Simulation summary

revTPSS run on TiSiC2 (P3m1), nitrogen at the carbon position (N_C) (next to 1 Si and 3 Ti), under -1.5% of biaxial strain in the (0001) plane (on the ordered crystal's own axes), 1 in 16 (remark: doubtful: the moment doesn't fit the electron count, so bands are partly filled on this k-mesh) finished: net spin magnetic moment per cell = 0.681 μ_B, largest on-site spin moment = 0.086 μ_B
r²SCAN+D3(BJ) run on InGa3As4 (Amm2), neutral As vacancy (next to 2 Ga and 2 In), 32-atom cell finished: net spin magnetic moment per cell = 0.956 μ_B, largest on-site spin moment = 0.082 μ_B
GGA-PBEsol run on InGa5PAs5 (P3m1), neutral gallium vacancy (V_Ga) (site 5 of 5), 36-atom cell (remark: doubtful: the moment doesn't fit the electron count, so bands are partly filled on this k-mesh) finished: net spin magnetic moment per cell = 0.625 μ_B, largest on-site spin moment = 0.057 μ_B
PBE+D3 run on CsGaS2-mC16, neutral interstitial cesium (Cs_i), 32-atom cell finished: net spin magnetic moment per cell = 0.998 μ_B, largest on-site spin moment = 0.246 μ_B
GGA-PBE run on InGaO3 (R32), neutral indium vacancy (V_In), 40-atom cell finished: net spin magnetic moment per cell = 2.999 μ_B, largest on-site spin moment = 0.424 μ_B
PBE+D3(BJ) run on In4Te2SeS (P3m1), neutral In vacancy (site 1 of 4), 32-atom cell (remark: doubtful: the moment doesn't fit the electron count, so bands are partly filled on this k-mesh) finished: net spin magnetic moment per cell = 0.557 μ_B, largest on-site spin moment = 0.035 μ_B
PBE+D3(BJ) run on In6Ga2Se5S3 (P3m1), lead at the indium position (Pb_In) (site 4 of 6), 5.56% Pb (remark: doubtful) finished: net spin magnetic moment per cell = 0.288 μ_B, largest on-site spin moment = 0.041 μ_B
PBE+D3(BJ) run on AlS (P63mc), antimony at the sulfur position (Sb_S) (site 1 of 4), 1 in 24 finished: net spin magnetic moment per cell = 1 μ_B, largest on-site spin moment = 0.193 μ_B
r²SCAN+D3(BJ) run on KBa4Sb3O (Fmmm), lanthanum at the barium position (La_Ba), 1 in 16 finished: net spin magnetic moment per cell = 1 μ_B, largest on-site spin moment = 0.070 μ_B
vdW-DF-cx run on GaAlAs2 (P3m1), neutral hydrogen in an interstitial position (H_i), 36-atom cell (remark: doubtful) finished: net spin magnetic moment per cell = 0.358 μ_B, largest on-site spin moment = 0.088 μ_B
r²SCAN run on LiInO2 (I41/amd), Zn substituting for In, 1 in 8 finished: net spin magnetic moment per cell = 1 μ_B, largest on-site spin moment = 0.157 μ_B
BLYP run on alpha-cristobalite SiO2 (P43212), boron at the silicon position (B_Si), 12.5% B finished: net spin magnetic moment per cell = 1 μ_B, largest on-site spin moment = 0.189 μ_B
GGA-PBE run on Mg3GaAlO6 (R3m), chlorine at the oxygen position (Cl_O) (site 4 of 6), 1 in 24 (remark: doubtful) finished: net spin magnetic moment per cell = 0.125 μ_B, largest on-site spin moment = 0.010 μ_B
revPBE run on Hg2Zn3S2Se3 (Cm), neutral mercury vacancy (V_Hg) (next to 1 S and 3 Se), 30-atom cell (remark: doubtful) finished: net spin magnetic moment per cell = 0.000 μ_B
revTPSS run on HfTiO4 (Pmc21), indium at the titanium position (In_Ti), 1 in 4 finished: net spin magnetic moment per cell = 1 μ_B, largest on-site spin moment = 0.323 μ_B
RPBE run on Ruddlesden–Popper Sr3Ti2O7, lanthanum at the strontium position (La_Sr) (12-fold site), 1 in 12 (remark: doubtful: the moment doesn't fit the electron count, so bands are partly filled on this k-mesh) finished: net spin magnetic moment per cell = 0.553 μ_B, largest on-site spin moment = 0.063 μ_B